First-principles data

compound	symmetry	system	theory	calculated E_gap [eV]
Cu2MoSe4	I-42m	+3.6% shear strain between [100] and [001]	TASK	1.17
Sc₂PdSb₃	No. 115	-	LDA	0.00